reaction chain-C6* → CCCCC* + C* on Ni/Si-terminated NiSi(111), chain-C6: a chain of bare carbon atoms; optB88-vdW//rev-vdW-DF2 (remark: the same calculation in rev-vdW-DF2 missed its lab check; the surface itself rearranges); E_a from the adsorbed reactant 1.76 eV
surface decomposition of SiH2F* to SiHF* + H* on the Si termination of CoSi2(111); rev-vdW-DF2 (remark: this method missed its lab check); E_a from the adsorbed reactant 0.17 eV
surface reaction CH2CC_ads → CHCC_ads + H_ads on single-crystal W(110); r2SCAN+rVV10//rev-vdW-DF2 (remark: the same calculation in rev-vdW-DF2 missed its lab check); E_a from the adsorbed reactant 0.72 eV
splitting of surface-bound Ta(CH3OH)(CH3O)2(NH) into surface-bound Ta(CH3O)2(NH) and CH3OH on the nitrogen-terminated (10-11) face of the epsilon phase of TaN; rev-vdW-DF2 (remark: this method missed its lab check); E_a from the adsorbed reactant 0.49 eV
surface reaction SiH2F_ads → SiHF_ads + H_ads on single-crystal Rh(211); rev-vdW-DF2 (remark: this method missed its lab check; a bond is so stretched that an adsorbate may be little more than its pieces); E_a from the adsorbed reactant 0.00 eV
reaction MoH2(cyclo[CCHCHCHCH])(Cp)* → MoH2(Cp)* + cyclo[CCHCHCHCH]* on Mo(321); RPBE//rev-vdW-DF2; E_a from the adsorbed reactant 0.30 eV
reaction SiBr* → Br* + Si* on Si-terminated TiSi(210) (axes b < c < a); r2SCAN+rVV10//rev-vdW-DF2 (remark: the same calculation in rev-vdW-DF2 missed its lab check); E_a from the adsorbed reactant 0.09 eV
surface reaction CH3C(O)CHC(O)O_ads → CH3C(O)CHCO_ads + O_ads on single-crystal Cu(111); optB88-vdW//rev-vdW-DF2 (remark: the same calculation in rev-vdW-DF2 missed its lab check); E_a from the adsorbed reactant 1.13 eV
1,3-CHD* → cyclo[CCHCH2CH2CHCH]* + H* on the Co(0001) surface, chd: 1,3-cyclohexadiene; rev-vdW-DF2 (remark: this method missed its lab check); E_a from the adsorbed reactant 0.65 eV; transition-state energy referenced to the vapour-phase reactant -1.12 eV
decomposition of *SiCl2SiCl3 to *SiCl3 and *SiCl2 over ScSi(010) terminated by both Sc and Si (lattice constants c < a < b); optB88-vdW//rev-vdW-DF2 (remark: the same calculation in rev-vdW-DF2 missed its lab check; a bond is so stretched that an adsorbate may be little more than its pieces; only an estimate, as no saddle converged; further bonds break past the saddle); E_a from the adsorbed reactant 0.29 eV
reaction Ru(cod)* → Ru(cyclo[CCH2CH2CHCHCH2CH2CH])* + H* on Ru(0001), cod: 1,5-cyclooctadiene; RPBE//rev-vdW-DF2; E_a from the adsorbed reactant 0.35 eV
CH3NH2(ads) → CH3(ads) + NH2(ads) on Ir(111); optB88-vdW//rev-vdW-DF2 (remark: the same calculation in rev-vdW-DF2 missed its lab check; a stray imaginary mode, so a lower structure may lie near); E_a from the adsorbed reactant 2.53 eV; transition-state energy referenced to the vapour-phase reactant 1.01 eV